Calculated properties

Al8Te2Se3S3 (Cm, no. 8)
functional: rev-vdW-DF2
volume: 25.4 Å3/atom

BaLaBiCl8 (C2, no. 5)
functional: AM05
volume: 26.7 Å3/atom

Mo3WSe12 (P4, no. 75)
functional: r²SCAN+rVV10
remark: doubtful: it includes the strain energy of another functional's geometry
energy relative to the composition-weighted average of WSe3 and MoSe3 in their P4/ncc forms: -0.431 meV/atom

cubic SrTiO3 (Pm-3m), Pb substituting for Sr, 1 in 7
functional: PBE
lattice parameter a: 3.945 Å
mean dopant–neighbour distance over the 12 closest atoms: 2.811 Å
relative variation of the volume per atom: 0.307 %

IrCo3 (P-6m2, no. 187), neutral vacancy on the cobalt sublattice (V_Co) (next to 12 Co), supercell size: 36 atoms
functional: PBEsol
DOS within ~0.4 eV of EF: 1.202 states/eV per atom
spin polarization ratio near the Fermi energy: -18.89 %
total spin moment per cell: 44.62 μ_B
maximum spin magnetic moment on a single atom: 1.764 μ_B

Ge2SbBiSe5 (P3m1, no. 156), free-standing 2D crystal, 1-layer-thick film
functional: HSE06
theoretical band gap: 0.96 eV

MgZnSe2 (R3m, no. 160)
functional: PBEsol
lattice parameter a: 4.084 Å
cell length c: 20.13 Å

wurtzite-derived MgGeN2, neutral vacancy on the magnesium sublattice (V_Mg), 32-atom supercell, elemental reference states
functional: PBEsol
remark: doubtful: it includes the strain energy of another functional's geometry
ΔEf: 6.85 eV

SiGe5N8 (I-4, no. 82), neutral vacancy on the germanium sublattice (V_Ge) (site 2 of 2), 28-atom supercell, elemental reference states
functional: r2SCAN
ΔEf: 8.03 eV

HfTiO4 (C2/m), (100) surface, 10.3 Å film
functional: PBE
nearest-neighbor distance averaged over all atoms: 1.947 Å
distance between the top and bottom atomic planes of the slab: 8.605 Å
separation of the closest pair of atoms: 1.864 Å

(10-11)-oriented Ir4Cd surface (R-3m, no. 166), slab thickness = 9.5 Å
functional: PBEsol
E_surf: 2.41 J/m^2

(100)-oriented Cd2SeTe surface (Pmn21, no. 31), slab thickness = 6.7 Å
functional: r2SCAN
E_surf: 0.28 J/m^2